Calculated properties

Q: What does r²SCAN ΔSCF on r²SCAN+rVV10 geometries give for a surface Mo atom (bonded to 10 Mo, and to N and C of the adsorbate; 0.1 Å above the adsorbate-free surface's top heavy atom) beside intact adsorbed 1,2,4-triazole on bare Mo(110) slab (surface coverage 0.89 nm⁻²) (remark: its lab check passed, but had no case like this)?
A: The core-level Mo 3d5/2 binding energy (from the Fermi level, calibrated to one measured line) is 227.95 eV, the core-level Mo 3d5/2 binding-energy shift (relative to the substrate's own line) is 0.06 eV, the initial-state part of the Mo 3d5/2 shift (relative to the substrate's own line) is 0.18 eV and the final-state (screening) part of the Mo 3d5/2 shift (relative to the substrate's own line) is -0.12 eV.